formula; case; method; remark; ¹¹⁵In quadrupolar coupling constant C_Q [MHz]
amorphous InGaZnO₄ with a low mass density of 4.75 g cm⁻³; In atom (bonded to 4 O at 2.03 to 2.09 Å), defect-free, melt-quenched sample 4; r²SCAN with semicore states; "such values missed their lab check, which had only other elements; a learned potential made the glass"; 188